Calculated properties

* OH-terminated α-cristobalite SiO$_2$(101) with 4.9 OH nm⁻² as single silanols, reaction O-Sn(NMe2)3* + H2 → O-SnH(NMe2)2* + HNMe2 (co-reactant's ligand exchange; following O-H* + Sn(NMe2)4 → O-Sn(NMe2)3* + HNMe2; the grafted Sn is bonded to one O of the surface), 1.63 nm² cell: HSE06-D3(BJ)//r2SCAN+rVV10 slab LUMO energy relative to vacuum after the reaction step (any gaseous product removed) -0.99 eV